Calculated properties

Task: estimate the HSE12 result for a vanadium-on-Mo substitution (site 4 of 5) in trigonal ordered TaW$_{0.5}$Mo$_{2.5}$N$_4$ in P3m1, #156 (dopant: V, 20%).
Answer: DOS within ~0.4 eV of E$_F$ 0.246 states/eV per atom

Q: What does WC give for cubic RhPdCuIn in F$\bar{4}$3m, #216?
A: The DOS within ~0.4 eV of E$_F$ is 0.352 states/eV per atom.

Task: estimate the HSE06 hybrid DFT result for Al substituting for In in Y4Zn3In in R-3m (1 in 4).
Answer: DOS within ~0.4 eV of E$_F$ 0.582 states/eV per atom

Task: estimate the r2SCAN+rVV10 result for CrMn2Al in P4/mmm (remark: doubtful).
Answer: DOS within ~0.4 eV of E$_F$ 0.669 states/eV per atom, spin polarization near the Fermi level -31.81 % and largest single-site spin moment (m$_{max}$) 3.671 μ_B

Task: estimate the HSE03 result for the $\mathrm{Va_{As}}$ (q = 0) defect (site 3 of 3) in tetragonal Ba$_2$MgCu$_3$As$_4$ in P$\bar{4}$m2, #115 (30-atom host supercell).
Answer: DOS within ~0.4 eV of E$_F$ 0.111 states/eV per atom

Task: estimate the mBEEF result for Bi substituting for Nb in Nb2WMoSe8 in P-6m2 (1 in 6).
Answer: DOS within ~0.4 eV of E$_F$ 0.326 states/eV per atom

Q: What does r2SCAN meta-GGA give for orthorhombic Ca$_6$Zn$_5$Sn in Immm, #71?
A: The DOS within ~0.4 eV of E$_F$ is 0.533 states/eV per atom.

Q: What does HSE06 hybrid DFT give for B2 RhAl in Pm-3m?
A: The DOS within ~0.4 eV of E$_F$ is 0.202 states/eV per atom.